Computed values

CCSD(T)//ωB97X-D3(BJ) predicts that the gas-phase dissociative electron attachment e⁻ + SnCl3(NMe2) → SnCl3⁻ + NMe2 (remark: not checked against measurements) has a thermochemical reaction threshold ΔE(0 K) of -1.48 eV. CCSD(T)//ωB97X-D3(BJ) gives electron-impact cracking of Fe(CO)3(NH3) gas to Fe(CO)3⁺ + NH3 + 2e⁻ (remark: not checked against measurements; some of this molecule's thresholds have a large triples correction; spin-contaminated) a thermochemical reaction threshold ΔE(0 K) of 8.57 eV.